First-principles data

* Ir (Fm-3m), cleavage through a sheet of Zr on Ir sites in the (111) plane, 3.91 Zr per nm² or 1 per 4 primitive cells of the plane, neutral cell, cut between atomic planes 2.22 Å apart: r2SCAN meta-GGA (remark: this method missed its lab check) relaxed ΔW_sep per Zr atom (bulk-to-surface E_seg, negative if embrittling) -0.35 eV, relative change in relaxed work of separation with respect to the pure crystal -4.3 %